First-principles data

r²SCAN+rVV10, from the optical spectrum predicts that Sr2AcCu3O6 (strontium actinium copper oxide) (No. 12) has a free-carrier plasma energy of 3.69 eV. r²SCAN, from the optical spectrum gives NaCuSb (sodium copper antimonide) (No. 216) a free-carrier plasma energy of 5.50 eV. r²SCAN, from the optical spectrum predicts that TaNbB4 (tantalum niobium boride) (No. 47) (wavelength: 1550, thickness: 10) has a free-carrier plasma energy of 8.64 eV. r²SCAN+rVV10, from the optical spectrum gives Ca3MgPt2 (P21/m) a free-carrier plasma energy of 3.19 eV. PBEsol, from the optical spectrum gives LaIr2Si2 (lanthanum iridium silicide) (No. 139) (wavelength: 633, thickness: 10) a free-carrier plasma energy of 4.00 eV. r²SCAN, from the optical spectrum predicts that Sr2TaReO6 (strontium tantalum rhenium oxide) (No. 225) has a free-carrier plasma energy of 3.42 eV. r²SCAN, from the optical spectrum gives intermetallic LiZnGa (No. 187) a free-carrier plasma energy of 7.02 eV. r²SCAN, from the optical spectrum predicts that intermetallic Zr3Os2Pt (No. 164) has a free-carrier plasma energy of 4.30 eV. r²SCAN, from the optical spectrum predicts that intermetallic Y3Pd2Pt4In3 (No. 139) has a free-carrier plasma energy of 5.71 eV. r²SCAN, from the optical spectrum gives intermetallic BaPd2InSn (No. 129) a free-carrier plasma energy of 4.35 eV. r²SCAN, from the optical spectrum predicts that MgNiSb (magnesium nickel antimonide) (No. 62) has a free-carrier plasma energy of 3.98 eV. r²SCAN, from the optical spectrum predicts that intermetallic ScPtAl (No. 62) has a free-carrier plasma energy of 3.71 eV. r²SCAN, from the optical spectrum predicts that Hg3TaS2 (mercury tantalum sulfide) (No. 160) (wavelength: 633, thickness: 10) has a free-carrier plasma energy of 3.04 eV. r²SCAN, from the optical spectrum gives Nb4WRe2Ru (I4/mmm) a free-carrier plasma energy of 4.90 eV. r²SCAN+rVV10, from the optical spectrum predicts that Ca4Ga2N3H (No. 99) has a free-carrier plasma energy of 3.58 eV. r²SCAN+rVV10, from the optical spectrum gives CsRbI3 (cesium rubidium iodide) (No. 8) a free-carrier plasma energy of 2.98 eV. r²SCAN, from the optical spectrum predicts that Sc3CdC (scandium cadmium carbide) (No. 221) has a free-carrier plasma energy of 2.48 eV. PBEsol, from the optical spectrum predicts that SrPd2Be2 (I4/mmm) (wavelength: 633, thickness: 10) has a free-carrier plasma energy of 4.01 eV. r²SCAN, from the optical spectrum gives BaGeSiH (No. 129) (wavelength: 633, thickness: 10) a free-carrier plasma energy of 5.04 eV. r²SCAN+rVV10, from the optical spectrum gives intermetallic ThSn2 (No. 63) a free-carrier plasma energy of 3.10 eV. r²SCAN, from the optical spectrum predicts that KSrBiIBr (No. 129) has a free-carrier plasma energy of 3.94 eV. r²SCAN+rVV10, from the optical spectrum predicts that TiCuSi (titanium copper silicide) (No. 62) has a free-carrier plasma energy of 2.69 eV. PBEsol, from the optical spectrum gives intermetallic MgCuAl (No. 216) (wavelength: 250, thickness: 10) a free-carrier plasma energy of 8.14 eV. r²SCAN, from the optical spectrum gives Sr2Nb2O5 (strontium niobium oxide) (No. 123) a free-carrier plasma energy of 3.13 eV.